DFT results

We ran r2SCAN+rVV10//rev-vdW-DF2 on the elementary step Al(CH$_3$)ClI* → Al(CH$_3$)I* + Cl* on the Al-terminated (110) surface of γ-TiAl (remark: the same calculation in rev-vdW-DF2 missed its lab check; the slab's lower magnetic state isn't used) and found that its activation energy from the adsorbed reactant is 0.24 eV and its TS energy vs. gas-phase reactant is -1.71 eV.
When the reaction H2* → 2 H* on Ru(0001) precovered with 1.9 PhEt per nm² (1.59 nm² cell, PhEt: ethylbenzene) is calculated with rev-vdW-DF2 (remark: this method missed its lab check on clean surfaces' barriers; an adsorbed state may be short-lived), the activation energy from the adsorbed reactant is 0.08 eV.
We ran r2SCAN+rVV10//rev-vdW-DF2 on SiH$_2$CH$_3$(ads) → SiHCH$_3$(ads) + H(ads) on Si-terminated CoSi$_2$(111) (remark: the same calculation in rev-vdW-DF2 missed its lab check; the top lies below the separated reactants or products) and found that its activation energy from the adsorbed reactant is -0.01 eV.
When the reaction IrO2* → IrO* + O* on Ir(211) is calculated with rev-vdW-DF2 (remark: this method missed its lab check), the activation energy from the adsorbed reactant is 0.36 eV.
When the reaction CH3CH2CH2CH2* → CH3CH2CHCH2* + H* on Mo(110) is calculated with r2SCAN+rVV10//rev-vdW-DF2 (remark: the same calculation in rev-vdW-DF2 missed its lab check), the activation energy from the adsorbed reactant is 0.27 eV.
When the reaction Ti(CH3CH(CH3)O)(NH3)* → Ti(CH3CH(CH3)O)(NH2)* + H* on N/Ti-terminated TiN(100) is calculated with rev-vdW-DF2 (remark: this method missed its lab check; the barrier may be too low, as DFT didn't follow the whole path), the activation energy from the adsorbed reactant is 0.37 eV.
We ran rev-vdW-DF2 on the fragmentation of surface-bound Mo(NH$_3$)Br$_2$ into surface-bound MoBr$_2$ and NH$_3$ on the (001) face of beta-Mo$_2$N terminated by molybdenum and nitrogen (remark: this method missed its lab check) and found that its activation energy from the adsorbed reactant is 0.85 eV.
When CH$_2$* → CH* + H* on Rh(211) is calculated with r2SCAN+rVV10//rev-vdW-DF2 (remark: the same calculation in rev-vdW-DF2 missed its lab check; the slab's lower magnetic state isn't used), the activation energy from the adsorbed reactant is 0.18 eV.
When Al(CH$_3$)Cl$_2$* dissociation to Al(CH$_3$)Cl* + Cl* on the NiAl(110) surface exposing both Al and Ni is calculated with optB88-vdW//rev-vdW-DF2 (remark: the same calculation in rev-vdW-DF2 missed its lab check), the activation energy from the adsorbed reactant is 0.44 eV and the TS energy vs. gas-phase reactant is -1.14 eV.
When Ta(CH$_3$)Cl$_2$(ads) → Ta(CH$_3$)Cl(ads) + Cl(ads) on Al-terminated Al$_3$Ta(110) is calculated with RPBE//rev-vdW-DF2, the activation energy from the adsorbed reactant is 0.40 eV.
When AlH(CH$_3$)$_2$Br(ads) → Al(CH$_3$)$_2$Br(ads) + H(ads) on Al-terminated Al$_3$Ti(110) is calculated with RPBE//rev-vdW-DF2 (remark: the top lies below the separated reactants or products), the activation energy from the adsorbed reactant is 0.05 eV.
We ran r2SCAN+rVV10//rev-vdW-DF2 on the reaction C2H5* → CH3CH* + H* on Si-terminated ZrSi2(021) (axes c < a < b) (remark: the same calculation in rev-vdW-DF2 missed its lab check) and found that its activation energy from the adsorbed reactant is 1.14 eV.
When BHOC(CH$_3$)(CHC(CH$_3$)(O))* → BOC(CH$_3$)(CHC(CH$_3$)(O))* + H* on Co(0001) is calculated with RPBE//rev-vdW-DF2, the activation energy from the adsorbed reactant is 0.36 eV.
When the reaction SiH* → H* + Si* on Ni/Si-terminated NiSi(010) (axes b < a < c) is calculated with r2SCAN+rVV10//rev-vdW-DF2 (remark: the same calculation in rev-vdW-DF2 missed its lab check), the activation energy from the adsorbed reactant is 0.10 eV.
We ran optB88-vdW//rev-vdW-DF2 on the reaction TiBr3* → TiBr2* + Br* on Si-terminated C49-TiSi2(021) (axes a < c < b) (remark: the same calculation in rev-vdW-DF2 missed its lab check; the surface itself rearranges) and found that its activation energy from the adsorbed reactant is 0.59 eV.
When release of N,N'-dimethylacetamidinate from adsorbed Al(Me-amd)(CH$_3$)$_2$ as Me-amd*, leaving Al(CH$_3$)$_2$*, on Al/Co-terminated CoAl(110) (Me-amd: N,N'-dimethylacetamidinate) is calculated with r2SCAN+rVV10//rev-vdW-DF2 (remark: the same calculation in rev-vdW-DF2 missed its lab check; a bond is so stretched that an adsorbate may be little more than its pieces; the barrier may be far too high, as the path may not begin at the reactant's lowest pose; the slab's lower magnetic state isn't used), the activation energy from the adsorbed reactant is 0.51 eV.
When the elementary step TiI3* → TiI2* + I* at the Si/Ti-terminated (0001) surface of Ti5Si3 is calculated with rev-vdW-DF2 (remark: this method missed its lab check; the saddle is mainly another motion than the bond's breaking), the activation energy from the adsorbed reactant is 0.04 eV.
We ran RPBE//rev-vdW-DF2 on SiBr$_4$(ads) → SiBr$_3$(ads) + Br(ads) on Si-terminated TaSi$_2$(10-12) (remark: the reactant is unbound in this method, so this means little) and found that its activation energy from the adsorbed reactant is 0.57 eV.
When the dissociation of SiBr$_2$Cl* into SiBr$_2$* and Cl* on Si-terminated hexagonal MoSi$_2$(10-11) is calculated with RPBE//rev-vdW-DF2 (remark: the surface itself rearranges), the activation energy from the adsorbed reactant is 0.31 eV.
When the elementary step SiBrCH3* + * → SiCH3* + Br* on NbSi2(10-12) with Si termination is calculated with rev-vdW-DF2 (remark: this method missed its lab check; the saddle has no imaginary mode on a rigid slab; the surface itself rearranges), the activation energy from the adsorbed reactant is 0.01 eV.
When CH$_3$N(CH$_2$)CH$_3$* → CH$_3$N(CH$_2$)CH$_2$* + H* on Ni(111) is calculated with RPBE//rev-vdW-DF2, the activation energy from the adsorbed reactant is 0.97 eV.
We ran RPBE//rev-vdW-DF2 on the reaction Al(Me-amd)(CH3)2* → Al(CH3)2* + Me-amd* on Al-terminated RuAl(100) (Me-amd: N,N'-dimethylacetamidinate) and found that its activation energy from the adsorbed reactant is 0.42 eV and its TS energy vs. gas-phase reactant is 0.45 eV.
We ran optB88-vdW//rev-vdW-DF2 on scission of surface-bound CHCCHCHC into surface-bound CHCCH and CHC on Cu(111) (remark: the same calculation in rev-vdW-DF2 missed its lab check) and found that its activation energy from the adsorbed reactant is 1.69 eV.
When SiBr$_3$N(CH$_3$)$_2$* → N(CH$_3$)$_2$* + SiBr$_3$* on TiSi(210) (Si-term., b < c < a) is calculated with r2SCAN+rVV10//rev-vdW-DF2 (remark: the same calculation in rev-vdW-DF2 missed its lab check), the activation energy from the adsorbed reactant is 1.41 eV and the TS energy vs. gas-phase reactant is 0.37 eV.
When hydrogen transfer from adsorbed SiH$_2$N(C(CH$_3$)(NCH$_3$))(CH$_3$) to the Si-terminated (011) face of IrSi (axis order b < a < c) to form SiHN(C(CH$_3$)(NCH$_3$))(CH$_3$)* + H* is calculated with RPBE//rev-vdW-DF2 (remark: the saddle has no imaginary mode on a rigid slab; the barrier may be too low, as DFT didn't follow the whole path), the activation energy from the adsorbed reactant is 0.29 eV.
We ran rev-vdW-DF2 on the reaction Ni(cyclo[C(CHCH3)CHCHCHCH])* → Ni* + cyclo[C(CHCH3)CHCHCHCH]* on Ni-terminated δ-Ni2Si(100) (axes b < a < c) (remark: this method missed its lab check) and found that its activation energy from the adsorbed reactant is 0.96 eV.